Computed values

At the WC level, YPd5Te (space group P4/mmm) shows a heat of formation of -0.58 eV atom⁻¹.
According to SCAN, orthorhombic RhCu2Al3 (space group Cmmm, No. 65) (remark: doubtful: it includes the strain energy of another functional's geometry) has a heat of formation of -0.68 eV atom⁻¹.
At the DFT (PBEsol) level, V3Mo3N4 (space group P4mm) shows a heat of formation of -0.83 eV atom⁻¹.
At the DFT (PBEsol) level, rhombohedral B3Al2As4Sb (space group R3m, No. 160) shows a heat of formation of 0.06 eV atom⁻¹.
At the DFT (r2SCAN) level, trigonal Sc2AuGa3 (space group P3m1, No. 156) shows a heat of formation of -0.75 eV atom⁻¹.
At the DFT-LDA level, tetragonal TiAgAl6 (space group P4/mmm, No. 123) (remark: doubtful: it includes the strain energy of another functional's geometry) shows a heat of formation of -0.15 eV atom⁻¹.
At the DFT (PBEsol) level, Zn4SiGe3N8 (space group P1) shows a heat of formation of -0.45 eV atom⁻¹.
At the PET-MAD-S 1.6+D3(BJ) (machine-learned potential) level, rhombohedral RbMg4Sb3 (space group R-3m, No. 166) shows a heat of formation of -0.61 eV atom⁻¹.
According to r2SCAN+D3(BJ), trigonal Ba2NH (barium nitride hydride) (space group P-3m1, No. 164) has a heat of formation of -0.76 eV atom⁻¹.
At the r2SCAN+D3(BJ) level, monoclinic Ga2TeS4 (space group C2/m, No. 12) shows a heat of formation of -0.61 eV atom⁻¹.
At the DFT (PBEsol) level, tetragonal Y2PtO2 (space group I4/mmm, No. 139) shows a heat of formation of -2.63 eV atom⁻¹.
At the DFT-LDA level, hexagonal MgSnS2 (space group P6_3mc, No. 186) shows a heat of formation of -0.91 eV atom⁻¹.